wurtzite BeTe (P6₃mc), excess electron self-trapped as a small polaron
functional: DFT (r2SCAN)
remark: no self-trapped carrier was found
polaron self-trapping energy: 0.00 eV

wurtzite-derived Zn₃WN₄, excess electron self-trapped as a small polaron
functional: DFT (r2SCAN)
polaron self-trapping energy: 0.06 eV
depth of the level below the bottom of the conduction band: 0.42 eV
distortion energy E_dist: 0.36 eV